According to transition-state theory on rev-vdW-DF2//r2SCAN+rVV10 (no better than guessing on published processes), the initial uptake of Ge2H6 with no inhibitor on clean Si(100)-p(2×2) with buckled dimers vs. amorphous HfO2 with 6.7 OH/nm² (P_prec = 10 Pa) (remark: this method missed its lab check on sticking probabilities; first steps on ideal surfaces, not a film's selectivity; one patch of a glass that a learned potential made; the limits are for a further step that takes 1 s or no time; this approach missed its lab check on selectivity; uptake on HfO2 is rough) has a lower limit of the log10 uptake rate ratio (bare Si/HfO2) at 400 °C of 5.6, a lower limit of the log10 uptake rate ratio (bare Si/HfO2) at 500 °C of 4.3, a lower limit of the log10 uptake rate ratio (bare Si/HfO2) at 600 °C of 2.5, an upper limit at 400 °C of log10(uptake rate on bare Si / uptake rate on HfO2) of 8.5, an upper limit at 500 °C of log10(uptake rate on bare Si / uptake rate on HfO2) of 6.9 and an upper limit at 600 °C of log10(uptake rate on bare Si / uptake rate on HfO2) of 7.3.